BiSb3Se2Te4(010) (Cm, no. 8), 4.2 Å film by LDA -> ionization potential 5.3 eV
Li4AgCl5(100) (I4/mmm, no. 139), 7.5 Å film by GGA-PBE -> ionization potential 6.3 eV
ordered Mg2Si0.5Ge0.5(101) (P4/mmm, no. 123), 3.6 Å film by HSE03 -> ionization potential 3.6 eV
GeSb2Te4, sheet by r²SCAN (remark: doubtful) -> ionization potential 4.7 eV
half-Heusler ScNiSb (F-43m), (110) surface, 4.3 Å film by r²SCAN -> ionization potential 3.9 eV
InI, (010) film, about 12 Å thick by r²SCAN -> ionization potential 4.6 eV
MgZr2O5(001) (Cmcm, no. 63), 15.6 Å film by HSE06@PBE -> ionization potential 6.6 eV
HfO2, (100) film, about 8 Å thick by GGA-PBEsol -> ionization potential 7.2 eV